Computed values

The (110) facet of InNiGe (indium nickel germanide) in F-43m (10.4 Å film) was studied in vdW-DF3-opt2, where its density of states within about 0.2 eV of the Fermi level equals 0.494 states/eV per atom.

Within r²SCAN, the (0001) facet of Sc-Pd-Ag compound Sc4Pd2Ag in R-3m (14.8 Å film) is found to have a density of states within about 0.2 eV of the Fermi level of 0.879 states/eV per atom.

Within DFT-LDA, a sheet of MoReS3Se in P2/m (1 layer) is found to have a density of states within about 0.2 eV of the Fermi level of 0.525 states/eV per atom.

The (110) surface of Ag5Zn2Ga4 in C2/m (9.0 Å film) was studied in HSE, where its density of states within about 0.2 eV of the Fermi level equals 0.253 states/eV per atom.

Within WC, the (110) surface of AuAg4 in I4/m (13.6 Å film) (remark: doubtful) is found to have a density of states within about 0.2 eV of the Fermi level of 0.334 states/eV per atom.

Within DFT-LDA, the (010) La2C2O surface in C2/c (4.3 Å film) is found to have a density of states within about 0.2 eV of the Fermi level of 0.447 states/eV per atom.

Within HSE, the (110) facet of Zr-Ag compound ZrAg4 in I4/m (18.5 Å film) is found to have a density of states within about 0.2 eV of the Fermi level of 0.263 states/eV per atom.

Within r²SCAN, the (10-10) facet of Mg-Pt-Ag compound Mg6PtAg2 in P-3m1 (4.1 Å film) (remark: doubtful) is found to have a density of states within about 0.2 eV of the Fermi level of 0.358 states/eV per atom.